NaSrLaZn3O6 [P1] by r2SCAN meta-GGA -> lattice thermal conductivity along a at 300 K by the Boltzmann equation in r2SCAN 1.58 W/(m K), lattice thermal conductivity along b at 300 K by the Boltzmann equation in r2SCAN 1.70 W/(m K), lattice thermal conductivity along c at 300 K by the Boltzmann equation in r2SCAN 2.02 W/(m K), free path beyond which half of the heat is carried at 300 K by the Boltzmann equation in r2SCAN 13.0 nm, mean lattice thermal conductivity with one isotope of each element at 300 K by the Boltzmann equation in r2SCAN 1.77 W/(m K), share of the heat-carrying phonons' scattering that is by four-phonon collisions at 300 K by the Boltzmann equation in r2SCAN 22.0 %
Sn2CuLiTe2Se [P63mc] by HSE06 hybrid DFT -> volume 25.4 Å³/atom
Li3Pd2Be13 [P-6m2], (20-21) surface by r2SCAN meta-GGA -> surface energy 1.88 J/m2
Cu3In2CmO6 [C2/m] by r2SCAN+U -> volume 14.7 Å³/atom
Be2Ti5B8 [Cmmm] by r2SCAN meta-GGA -> resistivity at 300 K of a square wire 8 nm wide in r2SCAN, with any correction for spin-orbit coupling 21.3 μΩ cm, Drude lifetime of the electrons at 300 K in r2SCAN, with any correction for spin-orbit coupling 24.5 fs, phonon-limited resistivity at 77 K by Ziman's formula in r2SCAN, with any correction for spin-orbit coupling 0.38 μΩ cm, plasma energy in r2SCAN, with any correction for spin-orbit coupling 4.16 eV, rise of the phonon-limited resistivity with temperature at 300 K 0.531 % per K, ratio of the highest to the lowest resistivity by direction in r2SCAN, with any correction for spin-orbit coupling 1.42
AlNi2 [Fm-3m], (211)-oriented surface, spin-paired calculation by DFT (PBEsol) -> work function 4.22 eV
Li5Cd4SnSb3 [P-42m], (111) surface by r2SCAN meta-GGA (remark: may be polar) -> surface energy 0.45 J/m2
OsRu3Si4 [R-3m], (01-15)-oriented surface by r2SCAN meta-GGA -> surface energy 2.00 J/m2
Sn2CaN2 [R-3m], (0001)-oriented surface by r2SCAN+rVV10 -> surface energy 0.16 J/m2
Sc4Ru3Sn [Im-3m] by DFT (PBEsol) -> density 7.28 g/cm³, energy above competing phases 88 meV/atom, states at Fermi level 0.54 per eV per atom
MoSiP2S [P3m1], temperature: 300 by r2SCAN+rVV10 -> lattice thermal conductivity in its best direction at 300 K by the Boltzmann equation in r2SCAN 74.70 W/(m K), mean lattice thermal conductivity with one isotope of each element at 300 K by the Boltzmann equation in r2SCAN 56.12 W/(m K), share of the heat-carrying phonons' scattering that is by four-phonon collisions at 300 K by the Boltzmann equation in r2SCAN 3.0 %, free path beyond which half of the heat is carried at 300 K by the Boltzmann equation in r2SCAN 130.6 nm, lattice thermal conductivity along a at 300 K by the Boltzmann equation in r2SCAN 74.70 W/(m K), lattice thermal conductivity along b at 300 K by the Boltzmann equation in r2SCAN 74.70 W/(m K)
PdCuO2 [I4122] by r2SCAN+U -> formation energy -0.77 eV/atom
WP [P42mc], (112) surface by r2SCAN meta-GGA -> surface energy 1.89 J/m2
NiCu2O4 [C2/c] by r2SCAN+U -> volume 9.7 Å³/atom
calcium chromite spinel by r2SCAN+U -> net magnetic moment 0.86 μB/atom
copper chromium disulfide (CuCrS2) [P63mc] by r2SCAN+rVV10 (remark: without LO-TO splitting) -> highest zone-center phonon frequency 407 cm-1
La2Ca3C10 [Immm] by r2SCAN, for the best-conducting or the mean polarisation -> photon energy at which transitions between bands give an ε2 of 1 for the best-conducting or the mean polarisation 3.22 eV, energy of the lowest plasmon for the best-conducting or the mean polarisation 2.07 eV
Mg2AlF7 [C2/m] by r2SCAN meta-GGA -> net magnetic moment 0.00 μB/atom
ThYSbAs [R3m] by r2SCAN+rVV10 -> shear modulus 47 GPa, Young's modulus 120 GPa
Ba8Sr2Mg2Al2OsTa2W3O30 [Immm] by r2SCAN+U, of the electrons alone, at long wavelengths -> refractive index 2.573, birefringence 0.847
Sc2CuKTe4 [Cmcm] by HSE06 hybrid DFT -> theoretical band gap 1.04 eV
InAg5Nb2Mg2 [P4mm], (001)-oriented surface, a different cut by DFT (PBEsol) -> surface energy 1.15 J/m2
tungstia (WO3) [I23] by r2SCAN meta-GGA -> bulk modulus 43 GPa; vs measured: WO3 (P21/c): bulk modulus = 27 GPa
TaC [P63/mmc] by vdW-DF-cx -> density 14.43 g/cm³, energy above competing phases 21 meV/atom, states at Fermi level 0.27 per eV per atom; vs measured: TaC (NaCl type, Fm-3m): density = 14.5 g/cm³ (X-ray density)
KNa3LiC2N7 [C2/m] by r2SCAN meta-GGA -> net magnetic moment 0.00 μB/atom
AlCuGe2N4 [Pc] by r2SCAN+rVV10 with the gap of HSE06, with independent particles -> highest principal long-wave refractive index 2.28, energy of the single oscillator that stands for its dispersion 7.8 eV
aluminium monosulfide (AlS) [P2/m] by r2SCAN meta-GGA -> Debye mean of the sound speeds 2.34 km/s, highest sound speed in any direction 7.11 km/s, lowest sound speed in any direction 1.12 km/s, acoustic impedance of a polycrystal 9.9 MRayl, least lattice thermal conductivity at 300 K by Cahill's model 0.62 W/(m K)
Rh2LaSrO6 [Pmn21], (211)-oriented surface by r2SCAN meta-GGA -> surface energy 1.43 J/m2
TaCu2AgSe4 [P-42m] by r2SCAN meta-GGA -> shear modulus 18 GPa, Young's modulus 45 GPa
Al3BS6 [Pc] by r2SCAN meta-GGA -> shear modulus 30 GPa, Young's modulus 73 GPa
AlSbB2O6 [R-3], (10-14)-oriented surface by r2SCAN+rVV10 -> surface energy 0.53 J/m2
Ga4AuAg3Te8 [P2221] by r2SCAN+rVV10 -> bulk modulus 51 GPa